{"compound": "(101) face of α-cristobalite (SiO2) bearing 4.9 single silanols (≡Si–OH) per square nanometre", "system": "reaction O-AlMeCl* + H → O-AlCl(CH2)* + H2 (hydrogen abstraction by a radical; following O-H* + AlMe2Cl → O-AlMeCl* + CH4; the grafted Al is bonded to one O and one OH of the surface), 1.63 nm² supercell", "method": "HSE06-D3(BJ)//r2SCAN+rVV10", "slab LUMO energy relative to vacuum after the reaction step (any gaseous product removed) [eV]": -2.72}
{"compound": "polar orthorhombic (Pca21) HfO2 with Y on 6.25% of the cation sites and compensating vacancies on 1.56% of the O sites", "system": "biaxially strained (0%) (001) film, single Hf30Y2O63 SQS, coherent polarization reversal by exchange of the polar and nonpolar spacer layers", "method": "GGA-PBEsol", "remark": "not checked against measurements", "energy of the polarization-reversed state with respect to the starting state, for a fixed dopant arrangement [meV per formula unit]": 17.1, "half of the polarisation reversal 2P_s along the c-axis [μC/cm²]": 49.2}
{"compound": "the gas-phase ligand exchange TaH2Br3 + SiH4 → TaH3Br2 + SiH3Br", "method": "transition-state theory with Eckart tunneling on PBE0-D3(BJ)//ωB97X-D3(BJ)", "remark": "not checked against measurements", "common logarithm of the high-pressure limiting rate coefficient in cm³ molecule⁻¹ s⁻¹ at 100 °C": -23.7, "common logarithm of the high-pressure limiting rate coefficient in cm³ molecule⁻¹ s⁻¹ at 200 °C": -21.5, "common logarithm of the high-pressure limiting rate coefficient in cm³ molecule⁻¹ s⁻¹ at 300 °C": -20.0, "common logarithm of the high-pressure limiting rate coefficient in cm³ molecule⁻¹ s⁻¹ at 400 °C": -19.0}
{"compound": "diamond-cubic germanium", "space_group": "Fd-3m, No. 227", "system": "point defect Li(Ge), chemical potentials referenced to the elemental phases", "method": "HSE", "remark": "an unsure finite-size correction; not checked against measurements", "energy of defect formation with the Fermi level at the gap centre [eV]": 1.91, "most stable charge state with the Fermi level at midgap [e]": -1, "charge-state -1 formation energy (EF at the VB maximum) [eV]": 2.29, "charge-state -2 formation energy (EF at the VB maximum) [eV]": 2.68, "charge-state -3 formation energy (EF at the VB maximum) [eV]": 3.29}
{"compound": "BN", "space_group": "F-43m", "system": "C on N's site next to C on N's site, in its lowest form at each charge", "method": "DD-r2SCAN", "remark": "not checked against measurements", "minimum principal component of the elastic dipole tensor, charge state +1, Fermi level at the valence band maximum (positive for expansion) [eV]": 1.9, "elastic dipole P_mid (intermediate eigenvalue, positive for outward expansion of the crystal), charge +1, EF = VBM [eV]": 16.9, "highest elastic dipole principal value for the defect with charge +1, Fermi level at the top of the valence band (expansion positive) [eV]": 18.3}
{"compound": "bare (111)-oriented Ir", "system": "band of the Ir-C stretch of CH2 bonded to C and Ir (one mode per cell) at the reacting site after the step ZnEt2 → ZnEt* + Et*, cell area 1.0 nm²", "method": "r2SCAN+rVV10", "remark": "such values missed their lab check in r2SCAN+rVV10; noisy force constants; the product may have lower forms", "harmonic vibrational wavenumber ν̃ [1/cm]": 481, "harmonic frequency of the deuterated isotopologue (D replacing H) [1/cm]": 436}
{"compound": "initial intermediate in aqueous-phase Si–O bond breaking by OH⁻ in the Si(OH)F2–OSiH3 cluster model of SiO2", "system": "6 further explicit waters, etchant at 1 mol/L, associative path; at this point: adduct", "method": "B3LYP-D4/C-PCM", "Si–O(leaving group) distance [angstrom]": 1.657}
{"compound": "alpha-gallium nitride", "system": "Mg(Ga)-Zn(Ga) associate, charge -1, spin 1/2, about C1 symmetry, nucleus: Ga with 4 N at 1.92 to 1.95 Å, 1.92 Å from the atom with the most spin, mean of 2 alike", "method": "DD-PBE0 on HSE06 geometries", "remark": "the sign means little, as η is near 1", "e²qQ/h for ⁶⁹Ga [MHz]": 3.67}